Simulation summary

Q: What does DFT-r2SCAN give for a Zn atom (bonded to 4 O; 2.54 Å from the defect) at an O vacancy (charge +2; the missing O was bonded to 2 In and 2 Zn; nearest metals Zn at 2.1 Å, In at 2.2 Å, In at 2.3 Å, Zn at 2.5 Å and Ga at 2.7 Å) in amorphous InGaZnO4 (cooled at 3 K/ps) (remark: such values missed their lab check; a learned potential made the glass; includes a lasting rearrangement of the glass)?
A: The quadrupole coupling C_Q of ⁶⁷Zn is 24.2 MHz and the field-gradient asymmetry η is 0.72.

Q: What does LAK on r2SCAN geometries give for a Zn atom (bonded to 5 O; to 4 O without the defect; 3.83 Å from the defect) at an O vacancy (charge +2; the missing O was bonded to 2 In and 2 Zn; nearest metals Zn at 2.3 Å, Zn at 2.4 Å, In at 2.4 Å, In at 2.7 Å and Zn at 2.9 Å) in amorphous ternary oxide containing indium and zinc in a mole ratio of 1 to 5 (remark: such values missed their lab check; a learned potential made the glass)?
A: The quadrupole coupling C_Q of ⁶⁷Zn is 22.1 MHz.

Q: What does LAK on r2SCAN geometries give for a Zn atom (bonded to 5 O; 3.33 Å from the defect) at an O vacancy holding one H (charge -1; as H on metal; the missing O was bonded to 1 In and 2 Zn; nearest metals Zn at 1.2 Å, In at 1.8 Å, Zn at 2.0 Å, Zn at 3.2 Å and Zn at 3.3 Å) in amorphous In-Ga-Zn oxide (In:Ga:Zn = 2:1:3) (remark: such values missed their lab check; a learned potential made the glass; it may ionize in a larger cell; metals trap two of the electrons, and in HSE06 such forms are almost never as stable as charge +1)?
A: The quadrupole coupling C_Q of ⁶⁷Zn is -5.1 MHz.

Task: estimate the DFT-r2SCAN result for a Zn atom (bonded to 4 O at 1.88 to 2.00 Å) in amorphous In-Ga-Zn-O (In:Ga:Zn = 4:1:1) (melt-quench model no. 5, without defects) (remark: such values missed their lab check; a learned potential made the glass).
Answer: quadrupole coupling C_Q of ⁶⁷Zn -19.8 MHz and field-gradient asymmetry η 0.55

Task: estimate the LAK on r2SCAN geometries result for a Zn atom (bonded to 3 O; to 4 O without the defect; 1.62 Å from the defect) at an O vacancy (charge 0; the missing O was bonded to 1 Ga and 2 Zn; nearest metals Ga at 1.5 Å, Zn at 1.6 Å, Zn at 1.7 Å, Zn at 3.5 Å and Zn at 3.6 Å) in amorphous ternary oxide containing gallium and zinc in a mole ratio of 1 to 1 (remark: such values missed their lab check; a learned potential made the glass).
Answer: quadrupole coupling C_Q of ⁶⁷Zn 16.2 MHz

Task: estimate the LAK on r2SCAN geometries result for a Zn atom (bonded to 3 O and 1 H; to 4 O without the defect; 1.64 Å from the defect) at interstitial H (charge -1; as H on metal; nearest metals Zn at 1.6 Å, Zn at 1.6 Å, In at 2.9 Å, In at 2.9 Å and In at 3.2 Å) in amorphous ternary oxide containing indium and zinc in a mole ratio of 1 to 1 (remark: such values missed their lab check; a learned potential made the glass; usually not the lowest form at this charge; includes a lasting rearrangement of the glass; the sign means little, as η is near 1).
Answer: quadrupole coupling C_Q of ⁶⁷Zn 12.6 MHz

Task: estimate the HSE06 on r2SCAN geometries result for a Zn atom (bonded to 4 O at 1.93 to 2.02 Å) (the lower in coupling of 2 such) in amorphous In-Ga-Zn-O (In:Ga:Zn = 1:3:6) (melt-quench model no. 7, without defects) (remark: such values missed their lab check; a learned potential made the glass).
Answer: quadrupole coupling C_Q of ⁶⁷Zn 10.4 MHz

Task: estimate the DFT-r2SCAN result for a Zn atom (bonded to 4 O; 3.51 Å from the defect) at interstitial H (charge -1; as H on metal; nearest metals Ga at 1.5 Å, Ga at 3.3 Å, Zn at 3.3 Å, Ga at 3.3 Å and Ga at 3.4 Å) in amorphous ternary oxide containing gallium and zinc in a mole ratio of 2 to 1 (remark: such values missed their lab check; a learned potential made the glass; usually not the lowest form at this charge; includes a lasting rearrangement of the glass).
Answer: quadrupole coupling C_Q of ⁶⁷Zn 30.7 MHz and field-gradient asymmetry η 0.34